{"formula": "Y2Te2Se", "case": "substitutional Sb impurity at the Te site in a sheet, 1 out of 14", "xc": "r2SCAN+D3(BJ)-ATM", "work function [eV]": 5.69}
{"formula": "B4PN3", "sg": "Pm-3m, No. 221", "xc": "DFT (PBE)", "remark": "doubtful: the cell and its end members may not have kept one structure", "energy of mixing from BP and BN in the Fm-3m structure [meV/atom]": 572.4}